Calculated properties

transition-state theory on HSE06-D3(BJ)//r²SCAN+rVV10 run on amorphous HfO2 with 6.7 OH per nm², (cyclopentadienyl)indium adsorbed on a full inhibitor layer of (dimethylamino)trimethylsilane (bound by SiMe3(NMe2) + H* → SiC3H9* + C2H7N; 2.5 per nm²), 1.19 nm² cell (remark: not checked against measurements; one patch of a glass that a learned potential made; with estimated vibrations) finished: Arrhenius activation energy of molecular desorption (250 °C) = 0.64 eV, log10 of the rate constant of molecular desorption in s⁻¹ (150 °C) = 8.5, log10 of the rate constant of molecular desorption in s⁻¹ (250 °C) = 9.9, log10 of the rate constant of molecular desorption in s⁻¹ (350 °C) = 10.9
transition-state theory on optB88-vdW//r²SCAN+rVV10 run on amorphous SiO2 with 4.1 OH per nm², bis(ethylcyclopentadienyl)ruthenium adsorbed on a full inhibitor layer of (dimethylamino)dimethyl(3,3,3-trifluoropropyl)silane (bound by SiMe2(C2H4CF3)(NMe2) + H* → SiC5H10F3* + C2H7N; 2.1 per nm²), 1.45 nm² cell (remark: not checked against measurements; one patch of a glass that a learned potential made; the slab has a lower form; with estimated vibrations) finished: Arrhenius activation energy of molecular desorption (250 °C) = 0.98 eV, log10 of the rate constant of molecular desorption in s⁻¹ (150 °C) = 6.5, log10 of the rate constant of molecular desorption in s⁻¹ (250 °C) = 8.8, log10 of the rate constant of molecular desorption in s⁻¹ (350 °C) = 10.3
transition-state theory on rev-vdW-DF2//r²SCAN+rVV10 run on Ru(0001) (clean surface), bis(cyclopentadienyl)cobalt adsorbed on a full inhibitor layer of (dimethylamino)trimethylsilane (bound by SiMe3(NMe2) → SiC5H14N* + ½ H2; 1.9 per nm²), 1.57 nm² cell (remark: not checked against measurements; with estimated vibrations) finished: Arrhenius activation energy of molecular desorption (250 °C) = 0.45 eV, log10 of the rate constant of molecular desorption in s⁻¹ (150 °C) = 11.0, log10 of the rate constant of molecular desorption in s⁻¹ (250 °C) = 12.1, log10 of the rate constant of molecular desorption in s⁻¹ (350 °C) = 12.8